Computed values

InGaZnO4 (IGZO) (No. 10), pair made of an interstitial F atom and an interstitial F atom, Ga and Zn ordered in rows, charge -2, on the O site with 2 Ga at 1.90 Å and 2 Zn at 1.99 to 2.34 Å, atom: O with 1 Ga at 1.81 Å and 2 Zn at 1.97 to 2.00 Å, part of the defect; HSE06 ΔSCF on r²SCAN geometries (remark: such values missed their lab check); O 1s core-level binding energy shift relative to the average over O sites in the perfect crystal: -2.01 eV
alpha-quartz silica (No. 154), substitutional Hg impurity at the Si site, charge -2, atom: O with 1 Si at 1.57 Å and 1 Hg at 2.13 Å, 2.1 Å from the defect; HSE06 ΔSCF on r²SCAN geometries (remark: such values missed their lab check); change in oxygen 1s binding energy from its perfect-crystal value: -4.09 eV
a-In2O3, O atom (neighbours In at 2.07 Å (which has 4 O), In at 2.13 Å (5 O), In at 2.16 Å (5 O); 2.73 Å from the defect) at an O vacancy holding two H (charge 0; as two H on metals; the missing O was bonded to 4 In; nearest metals In at 2.0 Å, In at 2.1 Å, In at 2.9 Å, In at 3.2 Å and In at 3.6 Å); r²SCAN ΔSCF (remark: not checked against measurements; a learned potential made the glass; the structure isn't a minimum in HSE06); EB(O 1s) − ⟨EB(O 1s, defect-free film)⟩: -0.33 eV